DFT results

formula  case  method  remark  minimum principal component of the elastic dipole tensor for q = 0 (positive = expansive) [eV]  middle principal value of the elastic dipole tensor Pij at q = 0 (positive = expands the crystal) [eV]  P1 in the 0 charge state (elastic dipole principal values ordered P1 ≥ P2 ≥ P3, positive for dilatation of the crystal) [eV]
alpha-alumina  complex formed by a N atom occupying an O lattice site and a Ga atom occupying an Al lattice site, in its lowest form at each charge  r²SCAN  the supercell may bias an open shell's anisotropy; not checked against measurements  4.4  9.8  10.5